Formula, Symmetry, Case, Method, Remark, Result
In2O3 (amorphous), -, "O atom (bonded to 4 In; 2.73 Å from the defect) at interstitial H (charge +1; as a hydroxyl; nearest metals In at 2.5 Å, In at 2.5 Å, In at 2.7 Å, In at 2.8 Å and In at 2.9 Å)", DFT (r2SCAN), "not checked against measurements; a learned potential made the glass; without the cell's charged background, about 0.2 eV higher per unit of positive charge; with the core hole its sign may differ", O 1s XPS binding energy shift (initial-state approximation) referenced to the mean of all O sites in the defect-free film 0.21 eV; initial-state chemical shift of the O 1s XPS binding energy from the same atom's defect-free value 0.18 eV
amorphous Ga-Zn oxide (Ga:Zn = 1:5), -, "Zn atom (bonded to 4 O; 3.39 Å from the defect) at interstitial H (charge -1; as a hydroxyl; nearest metals Zn at 2.5 Å, Zn at 2.5 Å, Zn at 2.6 Å, Zn at 2.6 Å and Zn at 3.1 Å)", LAK on r2SCAN geometries, "such values missed their lab check; a learned potential made the glass; metals trap two of the electrons, and in HSE06 such forms are almost never as stable as charge +1; includes a lasting rearrangement of the glass", zinc-67 quadrupolar coupling C_Q 20.0 MHz
aqueous cleavage of the Si-H bond of Si(SiH3)(PH2)(OH)-H (a cluster model of silicon with phosphorus) by OH⁻, -, "3 extra explicit H2O, [etchant] = 1 M, associative pathway", r2SCAN-D4/SMD//B3LYP-D4, this method missed its lab check, ΔG(separated reactants → product complex) at 25 °C -96.0 kJ/mol
a free-standing (110) film of 8 cation layers cut from monoclinic (P21/c) Hf0.5Zr0.5O2, -, "Hf and Zr in alternate planes, with 1 H2O taken up on each face per 38 Å² cell", r2SCAN+rVV10, not checked against measurements, total energy referenced to the bulk monoclinic (P21/c) crystal and isolated H2O molecules at T = 0 K 284.7 meV per cation; bulk energy of the parent phase with respect to monoclinic P21/c bulk 0.4 meV per cation
gas-phase reaction Fe(PF3)3 → Fe(PF3)2 + PF3, -, -, r2SCAN-D4//PBE0-D3(BJ), this method missed its lab check, enthalpy of bond dissociation at 298 K 177.1 kJ/mol
otherwise H-terminated GaN(0001) under +1.5% in-plane strain, -, "reaction NH3(g) + CH3* → NH2* + CH4(g) (exchange with a surface group; the molecule's H atom bonds to the surface group's C atom, and the rest of the molecule stays on the surface) at a surface Ga atom, H on 3 of every 4 surface atoms, including a neighbouring Ga, 1.08 nm² slab cell", transition-state theory on rev-vdW-DF2//r2SCAN+rVV10, not checked against measurements, "lg(r/s⁻¹) per free surface site, gas → TS, 1 Torr, 700 °C 3.3; lg(r/s⁻¹) per free surface site, gas → TS, 1 Torr, 900 °C 3.1; lg(r/s⁻¹) per free surface site, gas → TS, 1 Torr, 1100 °C 3.0; log10 of the rate constant in s⁻¹ from the adsorbed state at 700 °C 6.2; log10 of the rate constant in s⁻¹ from the adsorbed state at 900 °C 7.4; log10 of the rate constant in s⁻¹ from the adsorbed state at 1100 °C 8.2"
"copper interstitial in hydrogenated SiCN glass, 39 at.% hydrogen", -, "q = +1 e, Fermi level in mid-gap, arithmetic mean over the global-minimum sites of the cells", HSE06 on r2SCAN geometries, not checked against measurements; the glass is a bond-switching model; the glass settled further in some cells, solution energy referenced to the isolated Cu atom -1.42 eV
alpha-quartz silica, "P3221, No. 154", "As–Hf defect pair (As_Si–Hf_Si), charge +1, atom: O with 1 As at 1.67 Å and 1 Hf at 1.99 Å, 1.7 Å from the defect", DFT (r2SCAN), -, ground-state q_Bader(O) -1.18 e; Bader charge difference Δq of O (defective minus pristine crystal) 0.44 e
bare rutile TiO2(110), -, "ordered monolayer of the thiol C12H26S (R-SH → RS* + H*, R = dodecyl, H* on a surface anion)", rev-vdW-DF2, "not checked against measurements; sensitive to the slab's thickness; a small difference, which magnifies errors; at one density or more, protons moved, so the layer isn't quite the equation's product", ΔE_rxn per additional molecule for a coverage change from 2.61 to 3.49 nm⁻² (exothermic if negative) -1.8 eV
zinc-blende GeSi, F-43m, "interstitial O, ordered model, neutral, 1e20 defects/cm³", PBEsol (partly with r2SCAN force constants) + T-matrix and Boltzmann transport, "the same calculation in r2SCAN missed its lab check; from a small supercell, whose images affect the defect strongly; the real, disordered material conducts heat much less well; rough, as an atom is too loosely held to be harmonic", defect contribution to the mean phonon scattering rate at 0.5 THz 0.0052 ns⁻¹; defect contribution to the mean phonon scattering rate at 1 THz 0.63 ns⁻¹; defect contribution to the mean phonon scattering rate at 1.5 THz 1.0 ns⁻¹; defect contribution to the mean phonon scattering rate at 2 THz 19 ns⁻¹; defect contribution to the mean phonon scattering rate at 3 THz 42 ns⁻¹; defect contribution to the mean phonon scattering rate at 4 THz 44 ns⁻¹
cyclo-CCCHCHCH adsorbed on the Al/Rh-terminated RhAl(110) surface, -, -, rev-vdW-DF2, -, "shortest C-Rh distance (adsorbate C, surface Rh) 2.12 angstrom; shortest C-Al distance (adsorbate C, surface Al) 2.15 angstrom; length of the longest C-C bond within the adsorbed species 1.52 angstrom; r(C–H) within the adsorbate 1.09 angstrom"
nickel monoaluminide, "Pm-3m, No. 221", "germanium impurity atoms dissolved, rich conditions defined by equilibrium with the elemental solids or by vacancy formation energies falling to zero, other intermetallic or compound phases disregarded", PBEsol on r2SCAN geometries, the same calculation in r2SCAN missed its lab check; this route is in doubt, "equilibrium activation energy for diffusion by the Ni vacancy mechanism, relative to its most stable site (Ni-rich limit) 6.36 eV; equilibrium activation energy Q for diffusion via Al vacancies in the Ni-rich limit, measured from its lowest-energy site 2.66 eV; equilibrium activation energy Q for diffusion via Ni vacancies in the Al-rich limit, measured from its lowest-energy site 3.00 eV; equilibrium activation energy for diffusion by the Al vacancy mechanism, relative to its most stable site (Al-rich limit) 3.78 eV"
aluminum nitride, -, "substitutional Sc impurity at the Al site, dopant-favourable growth limit, (Δμ_Sc, Δμ_Al) = (-1.31, -0.21) eV with respect to the elements", r2SCAN with HSE06 band edges, not checked against measurements, formation energy in the 0 charge state with the Fermi level at the valence band maximum 1.25 eV; formation energy in the -1 charge state with the Fermi level at the valence band maximum 6.99 eV; formation energy in the -2 charge state with the Fermi level at the valence band maximum 13.35 eV; defect formation energy with EF halfway between the VBM and CBM 1.25 eV
cubic calcium fluoride, -, "interstitial F, charge-state-specific ground-state geometry", DD-r2SCAN, the supercell may bias an open shell's anisotropy; not checked against measurements, "rate of change of formation energy with (001) in-plane biaxial tensile strain at charge 0 -51 meV/%; dE_f/dε for uniaxial stress ∥ [110] (ε > 0 in tension, q = 0, min. over orientations) -34 meV/%; rate of change of the formation energy with uniaxial-stress tensile strain along [110], q = 0, highest value over orientations 5 meV/%"
alpha-alumina, "R-3c, No. 167", "C–N defect pair (C_Al–N_O), charge -2, C1 symmetry, local vibrational mode: the only one, mainly a stretch of C-N", DFT (r2SCAN), -, fraction of the mode's kinetic energy localized on the defect's N atom 0.50; fraction of the mode's kinetic energy localized on the defect's C atom 0.49; polar angle θ of the displacement relative to c (defect N) 63 deg
"solid Al(C7H19Si2)2(C5H11Si) (C7H19Si2 has SMILES C[Si](C)(C)[CH-][Si](C)(C)C, C5H11Si has SMILES [CH-]=C[Si](C)(C)C)", -, "molecular crystal, space group P-1, Z = 2 in the primitive cell", r2SCAN-D4//rev-vdW-DF2, the same calculation in rev-vdW-DF2 missed its lab check on differences between like compounds, "electronic sublimation energy (no vibrational corrections) 117.3 kJ/mol; sublimation enthalpy at 298 K, estimated as the static lattice energy magnitude minus 2RT 112.4 kJ/mol; D4 dispersion contribution to the static sublimation energy 92.0 kJ/mol"
Mo(CH2CHCH2)Cp adsorbed on Mo(111), -, -, RPBE//rev-vdW-DF2, the same calculation in rev-vdW-DF2 missed its lab check, "E_form (ref. Mo(s), CH4(g), H2(g)) 8.26 eV"
gaseous BMe2(OH)⁺, -, "doublet, cation of: hydroxydimethylborane", ωB97X-D3(BJ), -, highest Hirshfeld-integrated spin density on a single methyl ligand 0.42; unpaired spin population on the hydroxyl ligand from Hirshfeld analysis 0.07
aqueous equilibrium [GeCl3(OH)] + Cl⁻ + H⁺ ⇌ [GeCl4(H2O)], -, -, PBE0-D3(BJ)/SMD//B3LYP-D4 with 12 explicit outer waters, "not checked against measurements, and ωB97M-V/SMD's mean absolute error on binding constants is 1.8 log units; a structure keeps a stray imaginary mode; a species often fell apart among outer waters", log_10 K (25 °C) -6.8
mercury, "Im-3m, No. 229", at the r2SCAN equilibrium geometry, r2SCAN+SOC, the lattice has imaginary phonons at 295 K in one or more functionals, ρ₀λ product (constant mean free path approximation) 22.5 ×10⁻¹⁶ Ω m²
tantalum arsenide, "I41md, No. 109", "unsupported (112) film with a thickness of 1.8 nm, made, [1-10] transport at 300 K, 16 atomic planes, top and bottom surfaces differ, upper one terminated by Ta", PBEsol on rescaled r2SCAN geometries, not checked against measurements; functionals differ widely on its moments, ballistic conductance normalised to width 3.43 G₀/nm; Sharvin conductance per unit area 0.148 ×10¹⁵ S/m²; area-normalized ballistic conductance relative to bulk 3.39; σ/σ_bulk in the constant relaxation time approximation with τ = τ_bulk 0.939
"Cl atom transfer from adsorbed SiH3Cl to the Si-terminated NbSi2(10-12) surface, leaving SiH3*", -, -, RPBE//rev-vdW-DF2, -, activation energy from the adsorbed reactant 0.24 eV; ETS relative to the gas-phase reactant 0.02 eV
gas-phase reaction ZrBr2 → ZrBr + Br, -, -, PBE0-D3(BJ), not checked against measurements; a ground state's spin is unsure; spin-orbit coupling is treated only roughly, enthalpy of bond dissociation at 298 K 446.2 kJ/mol; ΔS of reaction at T = 298 K and p = 1 bar 109 J/(mol K)
eta2-CuAl, -, -, hybrid DFT (HSE06), not checked against measurements, ballistic conductance per unit area across the (001) plane 0.619 ×10¹⁵ S/m²; ballistic conductance per unit area across the (100) plane 0.551 ×10¹⁵ S/m²; ballistic conductance per unit area across the (010) plane 0.636 ×10¹⁵ S/m²; ballistic conductance per unit area across the (110) plane 0.634 ×10¹⁵ S/m²; ballistic conductance per unit area across the (101) plane 0.583 ×10¹⁵ S/m²; ballistic conductance per unit area across the (011) plane 0.665 ×10¹⁵ S/m²